Task: estimate the r2SCAN result for VPt3 on β-Ga2O3(001).
Answer: specific interfacial energy 1.61 J/m²